ordered WGe0.5Si1.5(100) surface [P21/m], 9.1 Å thick
functional: r2SCAN+SOC
surface energy per unit area: 2.33 J m-2